DFT results

Crystal, Symmetry, Case, Functional, Remark, Result
m-HfO2, -, "substitutional Te impurity at the O site, charge 0, on the O site with 3 Hf at 2.04 to 2.14 Å, atom: O with 4 Hf at 2.03 to 2.27 Å, 4.4 Å from the defect", r²SCAN, -, net Bader charge on O in the ground state -1.32 e; Δq_Bader(O) relative to the pristine bulk 0.03 e
gaseous i-Si4H10, -, name: isotetrasilane, PBE0-D3(BJ)//ωB97X-D3(BJ), -, vertical ionisation energy (VIE) 9.67 eV; AIE 8.83 eV
"O-covered RuAl(110) at a coverage of 1.0 O atoms/nm², starting from the clean surface", -, in-plane supercell area: 1.00 nm2, r2SCAN+rVV10, from a provisional projection; r2SCAN+rVV10's magnetism here may be an artefact, "average Al-Ru back-bond ICOHP before surface modification (bonds that stay intact, surface Al that receives 1 added O) -1.89 eV; final-state average ICOHP of the unbroken back bonds to Ru of surface Al atoms having 1 added O neighbors -1.56 eV"
"aqueous conversion of [In(NO3)3(H2O)3] (octahedral, singlet, ligand bound by 3 O) to [In(NO3)3(H2O)2] (pentagonal bipyramidal, singlet, ligand bound by 5 O)", -, "balanced by liquid water; ligand, in any protonation state: nitrate", LC-ωPBE-D3(BJ)/SMD//B3LYP-D4 with no outer waters, not checked against measurements, Gibbs energy change under standard-state conditions at 25 °C -3.3 kJ mol⁻¹
Si, -, "C in an interstitial position adjacent to C at a substitutional site, charge 0, spin 1, about D2d symmetry, nucleus: Si with 1 C at 1.90 Å and 3 Si at 2.35 to 2.43 Å, 1.9 Å from the atom with the most spin, mean of 4 alike", HSE06, the isotropic part lacks core polarization, isotropic part of the ²⁹Si hyperfine tensor -39.7 MHz; ²⁹Si anisotropic hyperfine parameter b (with A∥ = a + 2b) -3.13 MHz
amorphous InGaZnO4 of low density (4.75 g/cm³), -, "Zn atom (bonded to 3 O; 3.64 Å from the defect) at an O vacancy (charge 0; the missing O was bonded to 1 In and 1 Ga; nearest metals In at 1.6 Å, Ga at 1.6 Å, In at 3.2 Å, Zn at 3.6 Å and Ga at 3.8 Å)", HSE06 on r2SCAN geometries, such values missed their lab check; a learned potential made the glass, ⁶⁷Zn C_Q 52.1 MHz
cubic In2O3, -, "F in an interstitial position adjacent to a substitutional F impurity at the O site, lowest formation energy configuration for each q", HSE06, not checked against measurements, "(0/+1) level relative to the valence band maximum 0.36 eV; pressure coefficient of ε(+1/0) − E_V -11 meV/GPa; pressure dependence of the (+1/0) level depth below E_C, d(E_C − E_T)/dP 48 meV/GPa"
"SiOCH, modeled as methylated amorphous SiO2 with 2.8 Si-CH3 and 1.4 OH per nm²", -, "RuO4 adsorbed on a full inhibitor layer of (dimethylamino)trimethylsilane (bound by SiMe3(NMe2) + H* → SiC3H9* + C2H7N; 0.7 per nm²), 1.45 nm² periodic slab, gas held at 10 Pa", transition-state theory on optB88-vdW//r2SCAN+rVV10, not checked against measurements; one patch of a glass that a learned potential made; the slab may have a lower form; with estimated vibrations, "lg θ_eq for molecular adsorption at 250 °C, with no reactions considered -5.5"
the first transition state in the aqueous cleavage of the Si-O bond of Si(CH3)(OH)2-OSiH3 (a cluster model of a low-k organosilicate) by H3PO4 with H3O⁺, -, "3 further explicit waters, etchant at 1 mol/L, its parts already together, associative path; at this point: Si-O forms and H transfer", ωB97M-V/SMD//B3LYP-D4, -, Wiberg bond order between the central Si and the leaving O 0.65; intrinsic atomic orbital (IAO) charge on the Si center 1.80 e; IAO partial charge of the leaving oxygen atom -1.03 e; Wiberg bond order of the Si–O bond being formed 0.23
2H-WSe2, No. 194, substitutional Sn impurity at the Se site, r2SCAN+rVV10 with HSE06 band edges, a charge may not be stable, (0/+1) level relative to the valence band maximum 0.11 eV; (0/+1) level's depth below the conduction band minimum 1.39 eV
gas-phase dissociation AlMe2(Me-amd) → AlMe2 + Me-amd, -, "Me-amd: N,N'-dimethylacetamidinato", B2GP-PLYP-D3(BJ)//ωB97X-D3(BJ), not checked against measurements, energy required to break the bond at T = 0 K 5.24 eV
gaseous HfCl3(SMe), -, -, PBE0-D3(BJ), -, dipole moment μ 1.95 D; HOMO level -7.76 eV; computed HOMO-LUMO separation 5.70 eV; vibrational zero-point energy 111.1 kJ mol⁻¹; standard molar entropy S°_m(298 K) 434 J/(mol K); ω of the strongest IR band (harmonic) 393 cm^-1